an adlayer of NH3 on Al-terminated NiAl(100), 1.0 nm² cell
functional: rev-vdW-DF2
φ (coverage 7.0 nm⁻²): 2.35 eV
mean net charge per adsorbate from Bader analysis, coverage 7.0 per nm²: -0.27 e
φ (coverage 8.0 nm⁻²): 2.27 eV
mean net charge per adsorbate from Bader analysis, coverage 8.0 per nm²: -0.30 e

alpha-germanium, Bi_Ge-V_Ge pair, at the measured lattice, charge -2, spin 1/2, about Cs symmetry, nucleus: Bi with 4 Ge at 2.73 to 3.20 Å, part of the defect, 3.29 Å from the atom with the most spin
functional: DFT-HSE06
remark: probably depends on the cell's size; sensitive to the k-mesh
net unpaired spin inside the atomic Voronoi polyhedron: 0.003 electrons
net s-electron spin within the atom's projector augmented-wave sphere: -0.001 electrons
site-projected net spin of p character (PAW sphere): -0.007 electrons
d contribution to the site's PAW-sphere spin magnetisation: 0.005 electrons

*CH₃CH(CH₃)OH → *CH₃CH(CH₃)O + *H on Mo(110) predosed with iodine to 5.3 atoms nm⁻², cell cross-section 1.12 nm^2
functional: harmonic transition-state theory on RPBE//rev-vdW-DF2
remark: may be too fast, as any rise to the separated fragments isn't counted; the reactant is unbound in this method, so this means little
log10 k_f(200 °C) in s⁻¹: 7.9
log10 k_f(300 °C) in s⁻¹: 8.7
log10 k_f(400 °C) in s⁻¹: 9.3

orthorhombic (Pca2_1) Hf₀.₅Zr₀.₅O₂(001) ferroelectric capacitor with Ti-terminated TiN(111) electrodes at zero bias, 8 cation planes thick, ordered alloy, rock-salt TiN strained to fit the film, single domain, polarization counted from cubic fluorite, with Si in place of all the outermost cations at its top interface, polarized away from the top interface
functional: RPBE on r2SCAN+rVV10 geometries
remark: not checked against measurements; an interface reacted; the film became distorted at an interface; the reference film became distorted at an interface
change in conduction band offset at the top electrode relative to the stoichiometric interface: 0.59 eV

amorphous oxide of Ga and Zn in the atomic ratio 1:5, O atom (bonded to 5 Zn at 1.99 to 2.34 Å), defect-free, melt-quenched sample 5
functional: DFT-r2SCAN
remark: such values missed their lab check; a learned potential made the glass
NQCC C_Q for ¹⁷O: -1.17 MHz
η (EFG): 0.36

monoclinic-phase ZrO₂ (P21/c) with 3.12% of anion sites occupied by N and 3.12% by H, unstrained Zr₃₂O₆₀N₂H₂ supercell
functional: HSE06 on r2SCAN+rVV10 geometries
remark: not checked against measurements
HOMO energy relative to the polar Pca2_1 phase, anion-aligned: -0.08 eV
conduction band minimum relative to that of the polar Pca21 phase (aligned at the anions): -0.16 eV

fluorinated monoclinic HfO2(-111), with 18.3 F per nm², reaction Hf* + DME(g) → Hf(DME)* (DME = 1,2-dimethoxyethane) at a top Hf atom (originally bonded to 6 F; already out on the surface, 6.3 Å from its lattice site), in a rebuilt form of the surface, 1.31 nm² cell
functional: r2SCAN+rVV10
remark: not checked against measurements; includes a rearrangement of the surface; the surface has many rebuilt forms, and lower ones may exist; the surface is metastable, as it has a lower form
reaction energy of the ligand uptake step: -2.61 eV

Pb_1 on Nb(110)
functional: transition-state theory on RPBE with r2SCAN+rVV10's prefactor
remark: the same calculation in r2SCAN+rVV10 missed its lab check on barriers
k_hop per path along the easiest direction (T = 25 °C): 2.6e+09 s⁻¹
k_hop per path along the easiest direction (T = 100 °C): 8.3e+09 s⁻¹
k_hop per path along the easiest direction (T = 250 °C): 3.1e+10 s⁻¹

monoanion [Cr(C₂O₄)₂(H₂O)₂]⁻ in water solution, octahedral, quartet, ligand bound by 4 carboxyl O; ligand, in any protonation state: oxalate
functional: B3LYP-D4/C-PCM with no outer waters
remark: a structure keeps a stray imaginary mode
highest harmonic vibrational frequency: 3802 cm⁻¹

amorphous Al2O3 with 7.2 OH per nm², Zr atom (bonded to 4 N, and to O of the surface) of intact adsorbed Zr(NMe2)4, coverage 0.45 per nm²
functional: r2SCAN on r2SCAN+rVV10 geometries
remark: one small patch, and a learned potential made the glass; the surface is metastable, as it has a lower form; at best metastable, as a reacted form is lower
ground-state q_Bader(Zr): 2.37 e
q_Bader(Zr) with the core hole (hole charge included): 2.28 e
number of electrons gained by the adsorbate on core-hole formation from Bader analysis, which overestimates the charge transfer: 0.12

wurtzite aluminium nitride [No. 186], W_Al defect, charge +2, spin 1/2, about Cs symmetry, nucleus: Al with 4 N at 1.86 to 1.95 Å, 3.21 Å from the atom with the most spin, mean of 2 alike
functional: DFT-HSE06
²⁷Al quadrupolar coupling constant: 7.26 MHz
quadrupole asymmetry parameter: 0.49
net unpaired spin inside the atomic Voronoi polyhedron: 0.006 electrons
net s-electron spin within the atom's projector augmented-wave sphere: 0.001 electrons
site-projected net spin of p character (PAW sphere): 0.002 electrons
d contribution to the site's PAW-sphere spin magnetisation: 0.001 electrons

bare NiO(100) surface, reaction NiCl2(CO)2* + 2 H* (on O) → Ni vacancy holding 2 H + NiCl2(CO)2(g) at a top Ni atom (originally bonded to 5 O), 1.38 nm^2 surface supercell
functional: HSE06-D3(BJ)//r2SCAN+rVV10
remark: not checked against measurements; a state may be metastable; another spin state is close in energy; electrons also move or pair
desorption energy (E_des) of the etch product: 1.57 eV

amorphous In-Ga oxide (In:Ga = 1:2), O atom (neighbours Ga at 1.85 Å (which has 4 O), Ga at 1.87 Å (4 O), In at 2.37 Å (5 O); 2.79 Å from the defect) at an O vacancy (charge +1; the missing O was bonded to 1 In and 2 Ga; nearest metals Ga at 1.6 Å, In at 1.8 Å, Ga at 2.6 Å, Ga at 3.3 Å and In at 3.4 Å)
functional: HSE06 on r2SCAN geometries
remark: not checked against measurements; a learned potential made the glass; this form is never the stable one in HSE06
isotropic component of the ¹⁷O hyperfine tensor: -69.8 MHz
principal ¹⁷O HFCC (smallest in magnitude): -60.2 MHz
intermediate-magnitude principal value of the ¹⁷O hyperfine tensor: -60.6 MHz
¹⁷O HFC tensor principal value of greatest magnitude: -88.6 MHz

coherent rutile TiO₂/GeO₂ multilayer with periodic (101) stacking, alternating 2 and 2 cation planes, zero stress, space group P21/c, ideal rutile axes
functional: PBEsol on r2SCAN+rVV10 geometries
remark: this method missed its lab check
high-frequency dielectric constant along a: 5.56
relative permittivity at optical frequencies for E ∥ b: 5.70
high-frequency relative permittivity parallel to the c axis: 6.30

hydroxylated hexagonal La2O3(0001), with 10.0 OH per nm², C atom (bonded to H and 2 C; one of 5 alike) of intact adsorbed aniline, coverage 0.83 per nm²
functional: r2SCAN ΔSCF on r2SCAN+rVV10 geometries
remark: its lab check passed, but had no case like this; one of several forms of this termination; the surface is metastable, as it has a lower form; a bond of the surface opens; a little less sure, as it converged slowly
C 1s binding energy (referenced to the vacuum level of the adsorbate-free surface, calibrated to one measured line): 288.93 eV

chd* → cyclo[CH₂CHCHCHCHCH]* + H* on Rh(111) with 9.9 F nm⁻² preadsorbed, 1.01 nm² cell, chd: 1,3-cyclohexadiene
functional: r2SCAN+rVV10//rev-vdW-DF2
remark: the same calculation in rev-vdW-DF2 missed its lab check on clean surfaces' barriers; the slab's lower magnetic state isn't used
transition-state energy relative to the adsorbed reactant: 0.09 eV